First-principles data

* CuBSe2 (Pna2_1): DFT (r2SCAN) strongest Raman line 237 cm-1, strongest Raman line percent of area 12, strongest Raman line efficiency 360 ×10⁻⁹ per cm per sr, total Raman efficiency 3100 ×10⁻⁹ per cm per sr, mean electronic permittivity 8.64
* LaPd2Al3 (P6/mmm): DFT (r2SCAN) strongest Raman line 117 cm-1
* BaGa2SiSe6 (P1): r2SCAN+rVV10 and r2SCAN strongest Raman line 190 cm-1, strongest Raman line percent of area 36, strongest Raman line efficiency 2200 ×10⁻⁹ per cm per sr, total Raman efficiency 6200 ×10⁻⁹ per cm per sr, mean electronic permittivity 6.23
* Ta2O5 (C2): DFT (r2SCAN) strongest Raman line 726 cm-1, strongest Raman line percent of area 20, strongest Raman line efficiency 170 ×10⁻⁹ per cm per sr, total Raman efficiency 880 ×10⁻⁹ per cm per sr, mean electronic permittivity 5.49; vs observed: Ta2O5 (phase not stated): electronic permittivity = 4.84 (refractive index squared)
* wurtzite-derived Zn3MoN4: DFT (r2SCAN) strongest Raman line 848 cm-1, strongest Raman line percent of area 73, strongest Raman line efficiency 2700 ×10⁻⁹ per cm per sr, total Raman efficiency 3600 ×10⁻⁹ per cm per sr, mean electronic permittivity 7.04
* barium niobium oxide (BaNb4O11) (P6_322): DFT (r2SCAN) strongest Raman line 126 cm-1, strongest Raman line percent of area 29, strongest Raman line efficiency 570 ×10⁻⁹ per cm per sr, total Raman efficiency 2000 ×10⁻⁹ per cm per sr, mean electronic permittivity 5.72
* R-niobium(V) oxide: DFT (r2SCAN) strongest Raman line 728 cm-1, strongest Raman line percent of area 58, strongest Raman line efficiency 3400 ×10⁻⁹ per cm per sr, total Raman efficiency 5800 ×10⁻⁹ per cm per sr, mean electronic permittivity 4.71
* olivine Er2ZnS4: DFT (r2SCAN) strongest Raman line 292 cm-1, strongest Raman line percent of area 15, strongest Raman line efficiency 120 ×10⁻⁹ per cm per sr, total Raman efficiency 810 ×10⁻⁹ per cm per sr, mean electronic permittivity 5.50
* hexagonal perovskite barium nickelate: r2SCAN+U and r2SCAN strongest Raman line 642 cm-1, strongest Raman line percent of area 53, strongest Raman line efficiency 1700 ×10⁻⁹ per cm per sr, total Raman efficiency 3200 ×10⁻⁹ per cm per sr, mean electronic permittivity 5.50
* Ag2Al2SeS3 (C2): DFT (r2SCAN) strongest Raman line 272 cm-1, strongest Raman line percent of area 41, strongest Raman line efficiency 510 ×10⁻⁹ per cm per sr, total Raman efficiency 1200 ×10⁻⁹ per cm per sr, mean electronic permittivity 5.47
* strontium gallium oxide (Sr3Ga2O6) (I4/mmm): DFT (r2SCAN) strongest Raman line 651 cm-1, strongest Raman line percent of area 52, strongest Raman line efficiency 91 ×10⁻⁹ per cm per sr, total Raman efficiency 180 ×10⁻⁹ per cm per sr, mean electronic permittivity 3.79
* half-Heusler lithium zinc antimonide: DFT (r2SCAN) strongest Raman line 291 cm-1, strongest Raman line percent of area 88, strongest Raman line efficiency 4900 ×10⁻⁹ per cm per sr, total Raman efficiency 5600 ×10⁻⁹ per cm per sr, mean electronic permittivity 12.46
* indium gallium fluoride (InGa2F9) (P321): DFT (r2SCAN) strongest Raman line 221 cm-1, strongest Raman line percent of area 88, strongest Raman line efficiency 52 ×10⁻⁹ per cm per sr, total Raman efficiency 60 ×10⁻⁹ per cm per sr, mean electronic permittivity 2.23
* mercuric telluride (HgTe) (F-43m): r2SCAN+rVV10 strongest Raman line 106 cm-1
* mercury cadmium sulfide (HgCd2S3) (Cc): r2SCAN+rVV10 and r2SCAN strongest Raman line 214 cm-1, strongest Raman line percent of area 18, strongest Raman line efficiency 220 ×10⁻⁹ per cm per sr, total Raman efficiency 1300 ×10⁻⁹ per cm per sr, mean electronic permittivity 6.55
* rubidium hydroxide (RbOH) (Cmc2_1): DFT (r2SCAN) strongest Raman line 3561 cm-1, strongest Raman line percent of area 56, strongest Raman line efficiency 91 ×10⁻⁹ per cm per sr, total Raman efficiency 160 ×10⁻⁹ per cm per sr, mean electronic permittivity 2.47